First-principles data

PBE gives FeB-type manganese monoboride (Pnma) an electronic density of states near the Fermi level (within about 0.2 eV) of 0.494 states/eV per atom, a spin polarisation of the electronic states near the Fermi level of 27.96 % and a maximum local spin moment of 1.937 μ_B. PBE+D3(BJ) gives tetragonal lanthanum dicarbide (I4/mmm) an electronic density of states near the Fermi level (within about 0.2 eV) of 0.336 states/eV per atom and a mean magnitude of the group velocity on the Fermi surface of 7.288 10⁵ m/s. PBE predicts that hcp copper has an electronic density of states near the Fermi level (within about 0.2 eV) of 0.313 states/eV per atom and a mean magnitude of the group velocity on the Fermi surface of 9.932 10⁵ m/s. PBE gives the (010) surface of Ta2AsP (Imm2) (10.2 Å film) an electronic density of states near the Fermi level (within about 0.2 eV) of 0.517 states/eV per atom. PBE+rVV10L predicts that the (100) surface plane of TiAl3-type VPd3 (slab thickness = 7.6 Å) has an electronic density of states near the Fermi level (within about 0.2 eV) of 1.007 states/eV per atom, a spin polarisation of the electronic states near the Fermi level of 42.31 % and a maximum local spin moment of 1.305 μ_B. r²SCAN+D3(BJ) gives a sheet of SiTe2 (silicon ditelluride) (P-3m1) (5-layer stack) an electronic density of states near the Fermi level (within about 0.2 eV) of 0.398 states/eV per atom. PBEsol+D3 gives the (100) surface of Ag3Sb (Pmmn) (7.4 Å film) an electronic density of states near the Fermi level (within about 0.2 eV) of 0.314 states/eV per atom. PW91 predicts that the (10-11) surface plane of PtTe (R-3m) (slab thickness = 6.8 Å) has an electronic density of states near the Fermi level (within about 0.2 eV) of 0.452 states/eV per atom. PBE predicts that Ti4InC2Sb (P-6m2) has an electronic density of states near the Fermi level (within about 0.2 eV) of 0.438 states/eV per atom. MS2 predicts that a (001) film of HfVGe (about 7 Å thick (on the ordered crystal's own axes), with Pb for the outermost Ge) has an electronic density of states near the Fermi level (within about 0.2 eV) of 1.199 states/eV per atom. BLYP gives the (11-20) surface plane of hcp silver (slab thickness = 8.6 Å) an electronic density of states near the Fermi level (within about 0.2 eV) of 0.265 states/eV per atom. PBEsol predicts that the (100) surface plane of Rh2Sn (Pnma) (slab thickness = 11.0 Å) has an electronic density of states near the Fermi level (within about 0.2 eV) of 0.971 states/eV per atom.